DFT results

C₁₀H₁₀CaO₈S₂ (P1̄, no. 2) by r2SCAN+rVV10 → electron effective mass parallel to the layers 3.6 m0, electron density-of-states effective mass 3.5 m0, effective conduction band density of states (300 K) 1.7e+20 cm^-3, energy separation to the next conduction band 0.14 eV, hole effective mass mh* 7.3 m0, hole effective mass parallel to the layers 5.7 m0
Ba3CeSn2O9 (P-3m1) by DFT (r2SCAN) → per-atom electron population of the occupied Ba(5p) states 5.9, occupied Ba 5p band center relative to the valence band maximum -10.64 eV, per-atom electron population of the occupied Ce(5d) states 1.6, occupied Ce 5d band center relative to the valence band maximum -2.46 eV, per-atom electron population of the occupied Ce(4f) states 0.9, occupied Ce 4f band center relative to the valence band maximum -1.15 eV
Ba₂Pt₄SnGe₃ (P4̄m2, no. 115) by DFT (r2SCAN) → per-atom electron population of the occupied Ba(5p) states 6.0, band center ε_5p − EF of occupied Ba states -13.22 eV, per-atom electron population of the occupied Pt(5d) states 9.1, band center ε_5d − EF of occupied Pt states -3.42 eV, per-atom electron population of the occupied Sn(5s) states 1.5, band center ε_5s − EF of occupied Sn states -7.49 eV
YPd₂Ag (Fm3̄m, no. 225) by DFT (r2SCAN) → density of states at the Fermi level 0.51 per eV per atom
V₄Ru₅In (P4/mmm, no. 123) by DFT (r2SCAN) → ħω_p (intraband, unscreened) 3.31 eV, lowest bare plasma energy over all polarisations 1.42 eV, first (lowest) plasmon energy 11.99 eV, αs (opaque sample) 38 %, visible light transmittance of a 10 nm film 11 %, width of the hyperbolic frequency range 0.00 eV
C₁₄H₁₄B₂N₂O₁₂Pt (P1̄, no. 2) by r2SCAN+rVV10 → ⟨q_Bader⟩(N) -1.38 e, ⟨q_Bader⟩(H) 0.34 e, ⟨q_Bader⟩(Pt) 0.94 e, ⟨q_Bader⟩(B) 2.31 e, ⟨q_Bader⟩(C) 0.55 e, ⟨q_Bader⟩(O) -1.27 e
Au₃Ga₂Te₄ (C2/c, no. 15) by r2SCAN+rVV10 → per-atom electron population of the occupied Au(5d) states 9.6, band center ε_5d − EF of occupied Au states -4.27 eV, per-atom electron population of the occupied Ga(4s) states 1.2, band center ε_4s − EF of occupied Ga states -6.54 eV, per-atom electron population of the occupied Ga(4p) states 2.0, per-atom electron population of the occupied Te(5s) states 1.8
HfRu₂IrB (P4/mmm, no. 123) by DFT (r2SCAN) → ħω_p (intraband, unscreened) 3.94 eV, lowest bare plasma energy over all polarisations 3.48 eV, first (lowest) plasmon energy 13.94 eV, αs (opaque sample) 53 %, visible light transmittance of a 10 nm film 26 %, width of the hyperbolic frequency range 0.00 eV